r²SCAN ΔSCF on r²SCAN+rVV10 geometries gives a surface Ta atom (bonded to 5 N, and to Cl of the adsorbate; 0.5 Å below the adsorbate-free surface's top heavy atom) beside adsorbed atomic Cl on clean c-TaN(100) with a distorted structure (at a coverage of 0.65/nm²) (remark: its lab check passed, but had no case like this; the thin slab distorts; the surface is metastable, as it has a lower form; the slab is probably too thin, so it may be 0.4 eV off; its calibration, in a metal, may not carry over) a Ta 4f7/2 core-level binding energy relative to E_F (calibrated against one experimental peak) of 24.06 eV.
r²SCAN ΔSCF on r²SCAN+rVV10 geometries gives a Ta atom (in Cl4Ta; bonded to 4 Cl, and to Ta of the surface) of the adsorbed product of the step TaCl5 → TaCl4* + Cl* on pristine Ta(110) (at a coverage of 0.81/nm²) (remark: its lab check passed, but had no case like this; the product may have lower forms; less sure for a transition metal in a compound) a Ta 4f7/2 core-level binding energy relative to E_F (calibrated against one experimental peak) of 23.19 eV, a Ta 4f7/2 binding energy shift relative to the substrate peak of 1.62 eV, a Ta 4f7/2 initial-state shift vs. the substrate line of 1.94 eV and a final-state term of ΔE_B(Ta 4f7/2) relative to the substrate peak of -0.32 eV.
RPBE ΔSCF on r²SCAN+rVV10 geometries gives a Ta atom (bonded to 5 Cl, and to 4 Al of the surface) of intact adsorbed TaCl5 on pristine Al(111) (at a coverage of 0.91/nm²) (remark: its lab check passed, but had no case like this; its calibration, in a metal, may not carry over; less sure for a transition metal in a compound) a Ta 4f7/2 core-level binding energy relative to E_F (calibrated against one experimental peak) of 23.79 eV.
r²SCAN ΔSCF on r²SCAN+rVV10 geometries predicts that a Ta atom (bonded to 4 N, and to Ir of the surface) of intact adsorbed Ta(NtBu)(NEt2)3 on bare Ir(111) (coverage 0.63 per nm²) (remark: its lab check passed, but had no case like this; its calibration, in a metal, may not carry over; less sure for a transition metal in a compound) has a Ta 4f7/2 core-level binding energy relative to E_F (calibrated against one experimental peak) of 23.91 eV.
PBEsol ΔSCF on r²SCAN+rVV10 geometries predicts that a Ta atom (bonded to 4 N, and to Ru of the surface) of intact adsorbed Ta(NtBu)(NEt2)3 on pristine Ru(0001) (at a coverage of 0.63/nm²) (remark: its lab check passed, but had no case like this; its calibration, in a metal, may not carry over; less sure for a transition metal in a compound) has a Ta 4f7/2 core-level binding energy relative to E_F (calibrated against one experimental peak) of 23.23 eV.
PBEsol ΔSCF on r²SCAN+rVV10 geometries predicts that a Ta atom (in C8H24N4Ta; bonded to 4 N, and to N of the surface) of reacted Ta(NMe2)5 (split into C8H24N4Ta (on Al and N) and C2H6N (on Al)) on AlN(10-10) (clean surface) (at a coverage of 0.59/nm²) (remark: its lab check passed, but had no case like this; its calibration, in a metal, may not carry over; other products may be lower; less sure, as electrons probably drifted into a level that the hole pulls down; less sure for a transition metal in a compound) has a binding energy E_b of the tantalum 4f7/2 level with respect to the vacuum level of the surface without adsorbates (calibrated to one measured line) of 30.48 eV.
HSE06 ΔSCF on r²SCAN+rVV10 geometries gives a Ta atom (bonded to 5 Cl, and to N of the surface) of intact adsorbed TaCl5 on bare β-Si3N4(0001) (coverage 0.67 per nm²) (remark: its lab check passed, but had no case like this; the surface is metastable, as it has a lower form; partly dissociated, with a bond stretched by over 18%; its calibration, in a metal, may not carry over; less sure, as electrons probably drifted into a level that the hole pulls down; less sure for a transition metal in a compound) a binding energy E_b of the tantalum 4f7/2 level with respect to the vacuum level of the surface without adsorbates (calibrated to one measured line) of 32.40 eV.
PBEsol ΔSCF on r²SCAN+rVV10 geometries predicts that a surface Ta atom (bonded to 5 O, and to Cl of the adsorbate; 1.9 Å below the adsorbate-free surface's top heavy atom) beside reacted HCl (split into Cl (on Ta) and H (on O)) on a-Ta2O5 functionalized with OH at 4.7 groups/nm² (at a coverage of 0.79/nm²) (remark: its lab check passed, but had no case like this; one small patch, and a learned potential made the glass; the surface is metastable, as it has a lower form; its calibration, in a metal, may not carry over; other products may be lower; less sure for a transition metal in a compound) has a binding energy E_b of the tantalum 4f7/2 level with respect to the vacuum level of the surface without adsorbates (calibrated to one measured line) of 30.52 eV.